First-principles data

We ran PW91 on SiO2 (space group P6222, No. 180) (-0.75% uniaxial strain along [0001]) and found that its calculated VBM–CBM gap is 5.63 eV. As measured, unstrained SiO2 (hexagonal, P3121) has a band gap of 8.9 eV (direct).